DFT results

crystal; system; theory; remark; charge transition level above the a-Si3N4 VBM for +2 → +1, at the fixed geometry of the initial charge state [eV]; lattice relaxation energy following the vertical +2 → +1 transition [eV]; charge transition level above the a-Si3N4 VBM for +1 → +2, at the fixed geometry of the initial charge state [eV]; lattice relaxation energy following the vertical +1 → +2 transition [eV]; mass-weighted displacement ΔQ between charge states +2 and +1 [amu^½ Å]
interstitial-type Si defect near the boundary of a SiO2 layer on Si3N4; 2.4 Å into amorphous Si3N4 from interface 1, bonded to 2 N + 1 O + 1 Si at charge +2 and to 2 N + 1 Si at charge -2; HSE06 hybrid DFT; "one site in one model; the glass itself may hold the carrier; includes a wider rearrangement of the stack; this method missed its lab check; includes rebonding"; 2.52; 1.70; -0.38; 1.21; 6.4